{"formula": "hafnia (HfO₂)", "sg": "Pca2₁", "case": "vanadium substituting for Hf", "xc": "DD-RSH-CAM", "emission bandwidth at 300 K for electron capture by a center of charge 0 [eV]": 0.81}
{"formula": "Mg₆GeO₈", "sg": "Fm-3m", "case": "Ge self-interstitial (Geᵢ)", "xc": "r²SCAN with HSE06 band edges", "remark": "further charges may be stable", "luminescence band width at 300 K for capture of a hole by the defect with charge 0 [eV]": 0.75}